First-principles data

compound  symmetry  case  functional  remark  result
RbKNaP  F-43m  -  GGA-PBEsol  -  calculated E_g^dir 0.927 eV
GeSn3O8  Pmmm  -  PBE0  -  calculated E_g^dir 3.436 eV
PbCdSnSe₃  P3m1, no. 156  -  HSE  -  calculated E_g^dir 0.678 eV; hole eff. mass (directional harmonic avg.) 0.377 m0; shear modulus (VRH average) 20.63 GPa; Hill Young's modulus E_H 55.13 GPa; C11 84.56 GPa; C12 44.43 GPa
Tl₃In₂Cl₂Br₃  Cm, no. 8  +1.2% biaxial strain in the (001) plane  HSE  -  calculated E_g^dir 2.573 eV; E(ε) − E(0) 0.772 meV per atom; average of the two in-plane principal stresses (tension taken as positive) 0.283 GPa
LiRhS₂  P-3m1, no. 164  -  r²SCAN  -  calculated E_g^dir 1.332 eV
RbBaSrO6Br  R3m  -  GGA-PBEsol  doubtful: two programs disagree under PBEsol  calculated E_g^dir 1.129 eV
CuAuCdGeTe₄  I-4, no. 82  on the lattice of CuAuCdSiTe4  revPBE0  -  calculated E_g^dir 1.025 eV
Cu₄TiTe₄  I-42m, no. 121  -  B3PW91  -  calculated E_g^dir 2.306 eV